Calculated properties

Within r²SCAN+rVV10, Ga₄SbAs₃ in P-43m, No. 215 is found to have a Bader volume averaged over Ga sites of 17.5 Å^3, a Bader volume averaged over Sb sites of 33.9 Å^3 and a Bader volume averaged over As sites of 29.2 Å^3. Within r²SCAN shifted to the HSE06 gap, Na2SrV2O7 in R32 is found to have a n(E ⊥ c) at 589 nm of 1.77 and a real part of the refractive index for E ∥ c at 589 nm of 1.72. Within r2SCAN, Zr₄Fe in I4/m, No. 87 is found to have a net magnetization of 0.0 μB/atom. Within r2SCAN, La2Pd3Ga9 in C2/c is found to have a DOS at the Fermi level of 0.36 per eV per atom. In₃SeCl₇ in P3m1, No. 156 was studied in HSE06, where its calculated energy gap equals 3.7 eV. Fe₃B₇O₁₃I boracite in F-43c, No. 219 was studied in r²SCAN+U, where its energy above the ground-state hull equals 6 meV per atom, its theoretical density equals 4.21 g/cm^3 and its formation energy E_f calculated with spin–orbit coupling (SOC) equals -2.330 eV atom⁻¹. Within r2SCAN, Nb₁₂InGa₃ in Pmmm, No. 47 is found to have an average partial charge on niobium by Bader partitioning of 0.28 e, an average partial charge on indium by Bader partitioning of -0.81 e and an average partial charge on gallium by Bader partitioning of -0.87 e. Within HSE06, BaSr₂MnO₅ in I4/mcm, No. 140 is found to have a calculated energy gap of 2.7 eV. SrRhO3 in Pnma was studied in r2SCAN, where its plasma frequency ω_p equals 1.87 eV, its v_F,rms equals 1.95 ×10⁵ m/s, its bulk resistivity × electron mean free path equals 30.5 ×10⁻¹⁶ Ω m², its lowest free-carrier plasma energy equals 1.74 eV, its maximum plasma frequency equals 2.06 eV and its product of bulk resistivity and mean free path (ρ_0λ) along the optimal axis equals 26.4 ×10⁻¹⁶ Ω m². La2Rh3AuSb4 in P-4m2 was studied in r2SCAN, where its E_form equals -0.9 eV atom⁻¹. Cd₂CoNpO₆ in P2₁/c, No. 14 was studied in r²SCAN+U, where its energy above the ground-state hull equals 7 meV per atom, its theoretical density equals 8.31 g/cm^3 and its formation energy E_f calculated with spin–orbit coupling (SOC) equals -2.091 eV atom⁻¹. Within r2SCAN, Y4GaAl in C2/c is found to have an average partial charge on yttrium by Bader partitioning of 1.16 e, an average partial charge on gallium by Bader partitioning of -2.17 e and an average partial charge on aluminum by Bader partitioning of -2.48 e.